DFT results

transition-state theory on rev-vdW-DF2//r2SCAN+rVV10 gives the reaction MoCl5 → MoCl4* + Cl* at a full inhibitor layer of aniline (bound by aniline + OH* → C6H6N* + H2O; 4.5 per nm²) on a-Al$_2$O$_3$ with a surface OH coverage of 7.2 per nm² (1.11 nm² cell, gas at 10 Pa) (remark: not checked against measurements; a structure isn't fully relaxed; from a constrained structure, not a true saddle; one patch of a glass that a learned potential made; the slab has a lower form; with estimated vibrations) a common logarithm of the forward reaction rate coefficient (per second, from the adsorbed state) at 400 °C of -19.7.
transition-state theory on ωB97M-V//r2SCAN+rVV10 gives the reaction Ge-H* + SiH2Cl2 → Ge-SiH2Cl* + HCl on Ge(100)-(2×1):H with one H per dimer atom (1.28 nm² cell, gas at 10 Pa) (remark: r2SCAN+rVV10 missed its lab check on sticking probabilities; with estimated vibrations) a common logarithm of the forward reaction rate coefficient (per second, from the adsorbed state) at 250 °C of -6.1.
transition-state theory on optB88-vdW//r2SCAN+rVV10 predicts that the reaction N-[C3H7Cl2Si]* + Hf(NMe2)4 → N-Hf(NMe2)3* + [C3H7Cl2Si]NMe2 (Hf(NMe2)4 = tetrakis(dimethylamido)hafnium) at a full inhibitor layer of trichloro(propyl)silane (bound by Si(nPr)Cl3 + H* → SiC3H7Cl2* + HCl; 2.6 per nm²), less one molecule per cell, on a-Si$_3$N$_4$ with 4.3 NH$_2$/nm² and 4.3 NH/nm² (1.16 nm² cell, gas at 10 Pa) (remark: not checked against measurements; a higher saddle may lie on the way; from a constrained structure, not a true saddle; its edge-sharing tetrahedra may be unusually reactive; one patch of a glass that a learned potential made; the slab has a lower form; with estimated vibrations) has a common logarithm of the forward reaction rate coefficient (per second, from the adsorbed state) at 250 °C of -19.8.
transition-state theory on optB88-vdW//r2SCAN+rVV10 gives the reaction Ru(C6H6)(chd) → Ru(chd)* + C6H6* (Ru(C6H6)(chd) = (benzene)(1,3-cyclohexadiene)ruthenium) at a full inhibitor layer of aniline (bound by aniline → C6H6N* + ½ H2; 1.9 per nm²) on clean Ru(0001) surface (1.57 nm² cell, gas at 10 Pa) (remark: not checked against measurements; from a constrained structure, not a true saddle; the inhibitors move aside, over an unknown barrier; the top may be a constrained point on the way into the layer; with estimated vibrations) a common logarithm of the forward reaction rate coefficient (per second, from the adsorbed state) at 250 °C of 2.0.